Simulation summary

## MgAl2O4 spinel in Fd-3m
r2SCAN results
ΔHf: -3.25 eV atom⁻¹
experiment: formation enthalpy -2288 kJ/mol (spinel, 298 K)

## FeMgKH7 in R3
PBE results
ΔHf: -0.06 eV atom⁻¹

## InAuSe2 in Ibam
r²SCAN+rVV10 results
ΔHf: -0.44 eV atom⁻¹

## Sm4Mg14Ni3Cd3 in Pm
r2SCAN results
ΔHf: -0.16 eV atom⁻¹

## LaHSe in P-6m2
r2SCAN results
ΔHf: -1.74 eV atom⁻¹

## gadolinium oxyhydroxide in Pmn21
r²SCAN+rVV10 results
ΔHf: -2.77 eV atom⁻¹

## W5Si3B in P63/mcm, treated as non-magnetic
PBE results
ΔHf: -0.13 eV atom⁻¹

## sodium aluminate in I-42d
r2SCAN results
ΔHf: -2.80 eV atom⁻¹
experiment: NaAlO2 (Pna21): formation enthalpy -1136 kJ/mol (298 K)

## IrRhNb in Pnma
r2SCAN results
ΔHf: -0.57 eV atom⁻¹

## Ba2TlO3Br in P-6m2
r2SCAN results
ΔHf: -2.13 eV atom⁻¹

## LuYbNaF6 in P3
r2SCAN results
ΔHf: -3.98 eV atom⁻¹

## NiBrCl in Pmn21
r2SCAN results
ΔHf: -0.80 eV atom⁻¹

## CrNiRh in P4mm
r2SCAN results
ΔHf: -0.03 eV atom⁻¹

## CrMo2Si6 in I4/mmm
r2SCAN results
ΔHf: -0.39 eV atom⁻¹

## sodium periodate in Pnc2
r2SCAN results
ΔHf: -0.67 eV atom⁻¹
experiment: NaIO4 (I41/a): formation enthalpy -0.74153 eV/atom (298 K)

## Ca3AgOsO6 in R-3c
r2SCAN results
ΔHf: -2.19 eV atom⁻¹